Simulation summary

WCuIrRh (I-4m2) was studied in PET-OMat-S (machine-learned potential), where its elastic modulus C44 equals 147.6 GPa, its VRH Poisson's ratio equals 0.309, its longitudinal wave velocity of the polycrystalline aggregate equals 5.147 km/s, its polycrystalline transverse sound velocity equals 2.707 km/s and its Θ_D (elastic) equals 373.1 K.
Ta3Mg (P4/mmm) was studied in PET-OMAD-S (machine-learned potential), where its elastic modulus C44 equals 78.50 GPa, its VRH Poisson's ratio equals 0.299, its longitudinal wave velocity of the polycrystalline aggregate equals 3.790 km/s, its polycrystalline transverse sound velocity equals 2.030 km/s and its Θ_D (elastic) equals 256.5 K.
Bi3O4Br (P4/mmm) was studied in MACE-MPA-0 (machine-learned potential), where its elastic modulus C44 equals 7.30 GPa, its VRH Poisson's ratio equals 0.362, its longitudinal wave velocity of the polycrystalline aggregate equals 3.445 km/s, its polycrystalline transverse sound velocity equals 1.604 km/s and its Θ_D (elastic) equals 201.9 K.
Within HSE12s, MgRhAgGa (F-43m) is found to have an elastic modulus C44 of 61.01 GPa and a VRH Poisson's ratio of 0.387.
Within PBEsol, AlTlSb2 (I-42d) is found to have an elastic modulus C44 of 28.51 GPa, a VRH Poisson's ratio of 0.287, a longitudinal wave velocity of the polycrystalline aggregate of 3.467 km/s, a polycrystalline transverse sound velocity of 1.894 km/s and a Θ_D (elastic) of 196.8 K.
BaSrPF (P4/nmm) was studied in PET-MAD-S 1.6 (machine-learned potential), where its elastic modulus C44 equals 3.48 GPa and its VRH Poisson's ratio equals 0.393.
Within PET-OMat-S (machine-learned potential), BaAl2Si2 (P-3m1) is found to have an elastic modulus C44 of 18.19 GPa, a VRH Poisson's ratio of 0.303, a longitudinal wave velocity of the polycrystalline aggregate of 4.948 km/s, a polycrystalline transverse sound velocity of 2.630 km/s and a Θ_D (elastic) of 300.5 K.
Within PET-OMAD-S (machine-learned potential), CsNaMgSe2 (I-4m2) is found to have an elastic modulus C44 of 7.27 GPa, a VRH Poisson's ratio of 0.256, a longitudinal wave velocity of the polycrystalline aggregate of 3.068 km/s, a polycrystalline transverse sound velocity of 1.757 km/s and a Θ_D (elastic) of 187.8 K.
Within PET-OMAD-S (machine-learned potential), rhombohedral ScCuO2 is found to have an elastic modulus C44 of 7.49 GPa and a VRH Poisson's ratio of 0.394.
ScLa2Zn3 (P4/mmm) was studied in PET-MAD-S 1.6 (machine-learned potential), where its elastic modulus C44 equals 30.85 GPa, its VRH Poisson's ratio equals 0.314, its longitudinal wave velocity of the polycrystalline aggregate equals 3.661 km/s, its polycrystalline transverse sound velocity equals 1.907 km/s and its Θ_D (elastic) equals 222.4 K.
Lu10CuAu (I4/mmm) was studied in PET-OMat-S (machine-learned potential), where its elastic modulus C44 equals 34.98 GPa, its VRH Poisson's ratio equals 0.275, its longitudinal wave velocity of the polycrystalline aggregate equals 2.822 km/s, its polycrystalline transverse sound velocity equals 1.573 km/s and its Θ_D (elastic) equals 174.5 K.
TiGe2C3 (P63mc) was studied in PET-MAD-S 1.6+D3(BJ) (machine-learned potential), where its elastic modulus C44 equals 65.97 GPa, its VRH Poisson's ratio equals 0.243, its longitudinal wave velocity of the polycrystalline aggregate equals 7.519 km/s, its polycrystalline transverse sound velocity equals 4.380 km/s and its Θ_D (elastic) equals 627.1 K.